Ga₃Al₃PAs₅ (space group P1), neutral P_Al (site 2 of 3), 24 atoms per supercell, pure elements as reference / PBEsol / E_f 2.4 eV
TiIrCoAl (space group P4mm), Cu_Ir, 1 out of 8 / vdW-DF2 (remark: doubtful: it includes the strain energy of another functional's geometry) / ΔE_sub 1.3 eV
Ni₄Zn (110) (space group I4/m), 11.7 Å thick layer / LDA / work function Φ 4.9 eV
Ca2MgAg3 (space group P-3m1), (10-10) surface, 13.0 Å film / vdW-DF2 (remark: doubtful: it includes the strain energy of another functional's geometry) / E_surf 0.8 J m⁻²
HfPtSe3Te (space group Cm), sheet, 2 layers / r²SCAN (remark: doubtful) / IP 4.7 eV
Ti₂VSi₂ (space group P4/mbm), Ge_Si, 1 out of 12 / PBEsol / density of states within about 0.4 eV of the Fermi energy 0.625 states/eV per atom
GdAlO3 perovskite (space group Pnma), (100) surface, 8.0 Å film / HSE12s / net spin moment 1.4 μB/atom
Cr₂AlC MAX phase (space group P6₃/mmc), Re_Al, 1 out of 8 / PBEsol+DMFT / largest lasting magnetic moment of any d shell in the paramagnetic regime 0.513 μB / largest instantaneous d-shell moment m_inst 2.004 μB
RbVCl₆ (010) (space group C2/m), 6.9 Å thick layer / r²SCAN / mean NN distance 2.395 Å / film thickness measured between the outermost atomic centers 6.806 Å / minimum nearest-neighbour distance 2.230 Å
Fe5CoNi4 (space group P4/m), (101) surface, 8.9 Å film / r²SCAN / work function Φ 4.1 eV
InPS₂Se₂ (100) (space group C2), 14.7 Å thick layer / r²SCAN-L / computed minimum direct band gap 1.891 eV
CaY₂O₂ (101) (space group I4/mmm), 11.3 Å thick layer / PBEsol / E_surf 0.8 J m⁻²
IrCu₃Al₆, slab cut parallel to the (112̄0) plane, thickness ≈ 8 Å, Ti substituted for the outermost Al / LDA (remark: doubtful) / work function Φ 3.7 eV
Sc₂AgGa (space group P4/mmm), neutral V_Ga, 32 atoms per supercell, pure elements as reference / HSE06 (remark: doubtful: it includes the strain energy of another functional's geometry) / E_f 1.9 eV
Pb₄SeTe₃ (space group Pmmm), Sn_Pb (site 3 of 3), 1 out of 16 / r²SCAN+rVV10 / computed widest gap in the density of states around EF 0.360 eV / computed energy gap between occupied and unoccupied states 0.360 eV
MoRhPt (110) (space group I4mm), 5.8 Å thick layer / r²SCAN+SOC / work function Φ 4.9 eV
Pt₂Cu₃Al₂ (space group R3m) / EAM (force field) (remark: doubtful: it relaxed to a cell whose proportions differ from the given one's by over 8%) / polycrystalline shear modulus in the Voigt-Reuss-Hill approximation 39.89 GPa / E_Hill 108.7 GPa / second-order elastic constant C11 209.1 GPa / second-order elastic constant C12 113.4 GPa / second-order elastic constant C13 84.94 GPa / second-order elastic constant C33 200.3 GPa
Ti₂Pt₂Pd (100) (space group P4/mbm), 3.6 Å thick layer / HSE06 / work function Φ 4.4 eV
VNi₆Ge₆ (101̄1) (space group P6/mmm), 7.5 Å thick layer / r²SCAN / net spin moment 0.4 μB/atom
TiTaWAl (space group F4̄3m), Nb_Ti, 1 out of 8 / optB88-vdW (remark: doubtful: it includes the strain energy of another functional's geometry) / ΔE_sub 0.7 eV
Fe₄ZnGa (010) (space group C2/m), 8.1 Å thick layer / optB88-vdW / density of states within about 0.2 eV of the Fermi energy 0.694 states/eV per atom / electron spin polarization in an energy window around EF -30.17 % / maximum site-projected spin moment 2.620 μB
Y2RhSn (space group P21/m), (010) surface, 7.7 Å film / HSE06 / density of states within about 0.2 eV of the Fermi energy 0.496 states/eV per atom
BaNb₂O₆ (100) (space group Pbam), 9.1 Å thick layer / r²SCAN+D3(BJ)-ATM / E_surf 0.9 J m⁻²
Ba₃LaS₄ (space group P2/c) / HSE06 / density of states within about 0.4 eV of the Fermi energy 0.256 states/eV per atom
beta′-TiCu₄ (100), 8.7 Å thick layer / EAM (force field) / E_surf 1.8 J m⁻²
BiInTe₃ (space group P2₁/m), two-dimensional (2D) nanosheet, 2-layer / HSE06+D3 / IP 5.4 eV
CaSn₃S₄ (space group Cmmm), As_S (next to 2 Ca and 4 Sn), 1 out of 16 / HSE06 (remark: doubtful: it includes the strain energy of another functional's geometry) / ΔE_sub 1.3 eV
PdZnIn₄ (space group P4/mmm) / SCAN+rVV10 / density of states within about 0.4 eV of the Fermi energy 0.312 states/eV per atom
Ir4Co5, (110) film, about 11 Å thick ({100} on the underlying cubic axes), with Ru for the outermost Co / PBEsol+DMFT / largest lasting magnetic moment of any d shell in the paramagnetic regime 0.520 μB / largest instantaneous d-shell moment m_inst 1.613 μB / quasiparticle mass enhancement 1/Z 1.423
Ba₄N₂HBr (space group R3̄m), neutral V_Ba (3-fold site), 32-site supercell / HSE06 / avg. 1NN radial relaxation around the defect (+ outward, − inward) 0.280 Å / maximum host-atom displacement 0.282 Å
ZrPtS₃Se (space group P3m1), neutral V_Pt, 24-site supercell / HSE06+D3 / avg. 1NN radial relaxation around the defect (+ outward, − inward) -0.134 Å / maximum host-atom displacement 0.875 Å
BaCu₄P₂ (space group C2/m) / r²SCAN / density of states within about 0.4 eV of the Fermi energy 0.341 states/eV per atom